Cu1 Na2 S3 Sb1 in P2<sub>1</sub>/c
functional: r2SCAN
average QTAIM charge of Na: 0.87 e
average QTAIM charge of Cu: 0.42 e
average QTAIM charge of Sb: 1.12 e
average QTAIM charge of S: -1.09 e

Cu2 Zn3 Zr3 in P-62m
functional: r2SCAN
interband imaginary permittivity ε″ at 3 eV: 9.6
interband imaginary permittivity ε″ at 5 eV: 7.7

Hf3V2Ga6 in Pmmn
functional: r2SCAN
C11: 242 GPa
C12: 64.5 GPa
C13: 55.8 GPa
C22: 246 GPa
C23: 70.7 GPa
C33: 240 GPa

Co1 Hf3 Se6 in R-3
functional: r2SCAN
density of electronic states at ε<sub>F</sub>: 0.35 per eV per atom